Simulation summary

rhombohedral BiFeO3 (space group R3c), at 7.5 GPa by DFT-r2SCAN => lowest optical-branch frequency at the BZ center (negative for an imaginary mode) 94.20 cm-1
Ga3P2Sb (space group P3m1), in the In3P2Sb lattice by DFT-PBEsol => lowest optical-branch frequency at the BZ center (negative for an imaginary mode) 56.26 cm-1
LaSc2LuO6 (space group R3), in the LaSc2BiO6 lattice by DFT-PBEsol => lowest optical-branch frequency at the BZ center (negative for an imaginary mode) 103.5 cm-1
BST50 (BaSrTi2O6) (space group Fm-3m), uniaxial [111] strain of +1.5% by CHGNet 0.3.0 (machine-learned potential) => lowest optical-branch frequency at the BZ center (negative for an imaginary mode) -211.7 cm-1